otherwise H-passivated (110) surface of Si, band of the Si-H stretch of SiH bonded to Si (one mode per cell) at the reacting site after the step SiH2Cl* → SiH* + HCl(g) (at two bonded surface atoms (Si-SiH2Cl and Si-H)), 1.3 nm² cell; GGA-PBEsol (remark: not checked against measurements; the product may have lower forms); out-of-plane IR intensity per cell 6.1 km/mol
α-cristobalite SiO2(101) slab bearing 4.9 NH2 per square nanometer of surface, band of the rock of NH2 bonded to Si (2 modes per cell) at the reacting site after the step N-H* + Hf(NEtMe)4 → N-Hf(NEtMe)3* + HNEtMe, 1.6 nm² cell; GGA-PBEsol (remark: not checked against measurements; one of several forms of this termination; the product may have lower forms); out-of-plane IR intensity per cell 0.8 km/mol